Calculated properties

## Pt2Mo-type VNi2 [Immm], -1.6% biaxial strain in the (001) plane
r2SCAN results
longest distance from Ni to its first shell of neighbours: 2.558 Å
strain normal to the (001) plane: 1.218 %

## MnP-type NiSi, uniaxial [001] strain of -2%
r2SCAN results
longest distance from Ni to its first shell of neighbours: 2.651 Å
mean transverse strain: 0.616 %

## NiV$_4$ [C2/m], (001) in-plane biaxial strain of +3%
r2SCAN results
longest distance from Ni to its first shell of neighbours: 2.958 Å
strain normal to the (001) plane: -2.594 %

## La2NiZn [Amm2], at 6 GPa
PBEsol results
longest distance from Ni to its first shell of neighbours: 3.001 Å
change in volume: -11.75 %

## Cu$_2$NiSc$_3$ [Cmmm]
r2SCAN results
longest distance from Ni to its first shell of neighbours: 2.781 Å

## Au$_9$Pt$_2$Ni [C2/m], (001) in-plane biaxial strain of +1.5%
r2SCAN results
longest distance from Ni to its first shell of neighbours: 2.908 Å
strain normal to the (001) plane: -1.983 %

## GaNi$_2$Y$_2$ [Immm], (001) in-plane biaxial strain of +1.5%
r2SCAN results
longest distance from Ni to its first shell of neighbours: 2.962 Å
strain normal to the (001) plane: -1.522 %

## NiCo$_3$V$_2$ [Cmmm], P = 5 GPa
r2SCAN results
longest distance from Ni to its first shell of neighbours: 2.467 Å
change in volume: -1.858 %

## Ag$_2$PtNiO$_4$ [P2/m], uniaxial [010] strain of -1.5%
HSE06 results
longest distance from Ni to its first shell of neighbours: 1.880 Å
mean transverse strain: 0.337 %

## Sn$_2$CuAu$_2$Ni [Immm], uniaxial [001] strain of +0.75%
r2SCAN results
longest distance from Ni to its first shell of neighbours: 2.876 Å
mean transverse strain: -0.302 %

## NiCo$_2$Si$_3$P$_6$ [C2], (010) in-plane biaxial strain of +1.2%
r2SCAN results
longest distance from Ni to its first shell of neighbours: 2.195 Å
strain normal to the (010) plane: -1.504 %

## Ni$_2$Sc$_2$Ge [Immm], (010) in-plane biaxial strain of +3%
r2SCAN results
longest distance from Ni to its first shell of neighbours: 2.853 Å
strain normal to the (010) plane: -1.962 %

## Ni$_2$W [Immm]
r2SCAN results
longest distance from Ni to its first shell of neighbours: 2.632 Å

## orthorhombic NiGe [Pnma], uniaxial [010] strain of +1.5%
r2SCAN results
longest distance from Ni to its first shell of neighbours: 2.847 Å
mean transverse strain: -0.581 %